DFT results

We ran HSE06 hybrid DFT on a neutral vacancy on the Pd sublattice (V_Pd) in PdAu3Ag5Sn3 (P3m1) (pure-element reservoirs, 48-atom supercell) (remark: doubtful: it includes the strain energy of another functional's geometry) and found that its formation energy E_f is 1.31 eV.